DFT results

crystal	space group	case	functional	remark	result
Ti2NiZn5	I4/mmm	-	r2SCAN meta-GGA	-	ΔH$_f$ -0.20 eV/atom
Pb$_3$SnIn$_2$Fe$_6$	Imm2, #44	-	HSE06 hybrid DFT	not the ground state	ΔH$_f$ 0.15 eV/atom
Al2Ga2PAs2Sb	P1	-	SCAN	doubtful: it includes the strain energy of another functional's geometry	mixing energy relative to Ga$_4$PAs$_2$Sb and Al$_4$PAs$_2$Sb in the I$\bar{4}$ structure 3.732 meV per atom
hexagonal perovskite Ta$_4$Ba$_5$O$_{15}$	-	P substitutional on O ($\mathrm{P_{O}}$) (site 1 of 3), 1/15 substitution	HSE06 hybrid DFT	-	calculated HOMO-LUMO gap 0.000 eV